At the DFT (r2SCAN) level, tetragonal CuAg8 (I4/mmm) shows a unscreened plasma energy of free electrons of 8.88 eV, a least unscreened plasma energy over polarisations of 8.63 eV, a plasmonic quality −ε1/ε2 at 633 nm of 11, a sunlight absorbed by an opaque piece of 9 %, a daylight through a 10 nm film of 59 % and a width of hyperbolic range of 0.00 eV. At the r2SCAN+rVV10 level, triclinic C16H14N2NiO5 (P-1) shows a mean electron mass of 5.00 m_e. At the DFT (r2SCAN) level, tetragonal Co2Ni3 (I4/mmm) shows a net moment of 1.18 μB/atom. According to r2SCAN+U, orthorhombic BaCoF5 (P2_12_12_1) has an elastic constant (C44) of 22.4 GPa, an elastic constant (C55) of 26.5 GPa and an elastic constant (C66) of 37.1 GPa. According to DFT (r2SCAN), cubic Mg2ZrIr (F-43m) has an interband ε2 (0.5 eV) of 34, an interband ε2 (0.75 eV) of 22, an interband ε2 (1 eV) of 11, an interband ε2 (1.25 eV) of 6.9, an interband ε2 (1.5 eV) of 10 and an interband ε2 (2 eV) of 21. At the hybrid DFT (HSE06) level, monoclinic MgTa6C3S6 (C2/m) shows a calculated band gap of 0.00 eV. At the DFT (r2SCAN) level, hexagonal YbPdTl (P-62m) shows a field gradient Vzz (Tl) of 6.95 ×10²¹ V/m² and a field gradient's asymmetry (Tl) of 0.55. At the DFT (r2SCAN) level, orthorhombic DyMnGe (Pnma) shows a wavelength (dip in reflectance) of 620 nm and a reflectance (dip in reflectance) of 42 %. According to DFT (r2SCAN), Zr2TiNbO (P4/mmm) has a net moment of 0.08 μB/atom. At the DFT (r2SCAN) level, YZrRu (P-62m) shows a reflectance (450 nm) of 53 %, a reflectance (550 nm) of 55 %, a reflectance (633 nm) of 53 % and a reflectance (650 nm) of 52 %. According to DFT (r2SCAN), monoclinic Ti2V3Si4 (P2_1/c) has a nearest neighbours (Si–Si) of 2.34 Å, a nearest neighbours (V–Si) of 2.37 Å and a nearest neighbours (Ti–Si) of 2.58 Å. According to r2SCAN+U, monoclinic Sr3CaV4O12 (P2/m) has a field gradient Vzz (Ca) of 1.40 ×10²¹ V/m², a field gradient's asymmetry (Ca) of 0.86, a quadrupole coupling size (Ca) of 1.38 MHz and a highest NQR line (Ca) of 0.272 MHz. According to r2SCAN+rVV10, Fr2TiS3 (Cmcm) has a mean Bader charge (Fr) of 0.82 e, a mean Bader charge (Ti) of 1.83 e and a mean Bader charge (S) of -1.15 e. At the DFT (r2SCAN) level, monoclinic CaCuAu11 (C2/m) shows a mean Bader charge (Ca) of 1.54 e, a mean Bader charge (Cu) of 0.38 e and a mean Bader charge (Au) of -0.17 e. At the DFT (r2SCAN) level, hexagonal Ti5Pt3O (P6_3/mcm) shows a states at Fermi level with spin-orbit coupling of 0.78 per eV per atom and a cohesive energy with spin-orbit coupling of 6.00 eV/atom. At the DFT (r2SCAN) level, rhombohedral cesium metaborate (R-3c) shows an electron density of states mass of 0.54 m_e, an effective density of conduction states at 300 K of 9.9e+18 per cm³, a distance to the next conduction band of 1.51 eV, a hole mass of 13 m_e, a hole density of states mass of 13 m_e and an effective density of valence states at 300 K of 1.1e+21 per cm³.